Task: estimate the r2SCAN meta-GGA result for ZrBeSi (P63/mmc).
Answer: r2SCAN resistivity of a square wire of width 8 nm at 300 K 58.5 micro-ohm cm